When N substituting for S (N<sub>S</sub>) in orthorhombic InScS<sub>3</sub> in Cmc2<sub>1</sub> (Wyck. 4a, frac. coords. 0 0.39 0.68, most defect-favoring growth limit) is calculated with r²SCAN+rVV10 with HSE06 band edges (remark: further charges may be stable), the formation energy at the VBM for charge state +1 is 3.04 eV, the formation energy at the VBM for charge state 0 is 2.62 eV and the formation energy at the VBM for charge state -1 is 2.92 eV.
We ran r2SCAN on the (331) surface of Rb2SiF6 in Fm-3m (ending in 2 F over Rb) and found that its surface energy σ is 0.20 J m-2.